r²SCAN+rVV10 gives one CO2 molecule on free-standing monolayer h-BN with a ten-atom hole (two fused rings) whose 8 rim atoms each carry one H (the relaxed defect's two sides differ, and one is called the upper, in its physisorption well on the upper side) a d$_{min}$(C_mol–H_sheet) of 2.77 Å, a d$_{min}$(C_mol–B_sheet) of 3.31 Å, a longest C-O bond length in the molecule of 1.170 Å, a greatest distance by which a membrane atom is displaced of 0.60 Å and a total spin magnetic moment of 0.00 μB.